Calculated properties

InZn2Mg5 [Fmmm], Au_{In}, 1/4 substitution
functional: PBEsol
substitution energy E_sub: -1.3 eV

MoCa2N3 [P-1], O_{N} (site 2 of 3), 1/18 substitution
functional: HSE06
substitution energy E_sub: -1.2 eV

h-InYO3, Nb_{In}, 1/6 substitution
functional: SevenNet-0 (machine-learned potential)
substitution energy E_sub: -1.5 eV

Al6BP7 [R3m], Se_{P} (site 4 of 7), 1/21 substitution
functional: BEEF-vdW
remark: doubtful: it includes the strain energy of another functional's geometry
substitution energy E_sub: 0.9 eV

Fe11Si5 [Pm-3m], Ag_{Si} (site 1 of 3), 1/10 substitution
functional: PBEsol
substitution energy E_sub: 3.4 eV

SnSr2O4 [P4_2/ncm], P_{O} (site 2 of 3), 1/16 substitution
functional: mBEEF
remark: doubtful: it includes the strain energy of another functional's geometry
substitution energy E_sub: 7.3 eV

Cu2AgCo9 [C2/m], Pt_{Cu}, 1/8 substitution
functional: PET-OMat-S (machine-learned potential)
substitution energy E_sub: -0.7 eV

HfSe3 [P2_1/m], Ag_{Se} (site 2 of 3), 1/24 substitution
functional: HSE06
remark: doubtful: it includes the strain energy of another functional's geometry
substitution energy E_sub: 0.7 eV

AlCuSTe [Cc], As_{Te}, 1/10 substitution
functional: MACE-MPA-0 (machine-learned potential)
substitution energy E_sub: 0.5 eV

Sc2C [P-3m1], Ta_{Sc}, 1/18 substitution
functional: HSE06
substitution energy E_sub: 0.3 eV

CsB3H3 [Fm-3m], C_{B}, 1/24 substitution
functional: HSE06
remark: doubtful: it includes the strain energy of another functional's geometry
substitution energy E_sub: 3.2 eV

Pt2Co2SiGe [P4mm], Al substituting for Si, 1 in 4
functional: MACE-MPA-0 (machine-learned potential)
substitution energy E_sub: 0.3 eV